[r²SCAN+rVV10] (0001)-oriented α-Al₂O₃ with its surface hydroxylated to 15.3 bridging OH per nm², surface O atom (bonded to 2 Al, and to Si of the adsorbate; accepting an H bond from O; 0.2 Å above the adsorbate-free surface's top heavy atom) beside the adsorbed product of the step O-H* + SiHCl3 → O-SiHCl2* + HCl, surface concentration Γ = 0.73 nm⁻² (remark: the product may have lower forms): d_min(O–Al) = 1.85 angstrom, longest O–Al bond length = 2.08 angstrom, surface–adsorbate O–Si bond length = 1.60 angstrom, H···acceptor distance of the hydrogen bond accepted from O = 2.28 angstrom